| crystal | symmetry | case | functional | lowest optical phonon at the zone centre (negative if imaginary) [cm⁻¹] |
|---|---|---|---|---|
| Ni$_{2}$B (dinickel boride) | I4/mcm | -2% equibiaxial strain in (001) | DFT (r2SCAN) | 145.4 |